compound  functional  remark  0 K thermochemical limit for the reaction [eV]
gas-phase ion-pair process e⁻ + Bi(SH)3 → Bi(SH)2⁺ + SH⁻ + e⁻  r2SCAN-D4//ωB97X-D3(BJ)  not checked against measurements  7.34